Calculated properties

Calculations on the surface step Mo(CH2CHCH2)4* + O* → Mo(CH2CHCH2)3* + CH2CH(CH2)O* on the (110) face of molybdenum with RPBE//rev-vdW-DF2 (remark: this method puts whole depositions too far uphill) yield an energy of reaction with all species adsorbed separately of -1.53 eV.
With rev-vdW-DF2//r2SCAN+rVV10, we obtain for the reaction Ru(EtCp)2 → C14H17Ru* + H* (by C-H scission; Ru(EtCp)2 = bis(ethylcyclopentadienyl)ruthenium) at a full inhibitor layer of thiophene (bound by thiophene → C4H4S*; 2.5 per nm²), less one molecule per cell, on bare Ru(0001) surface (1.57 nm² cell) (remark: not checked against measurements) an E(adsorbed products) − E(separated reactants) of -0.52 eV.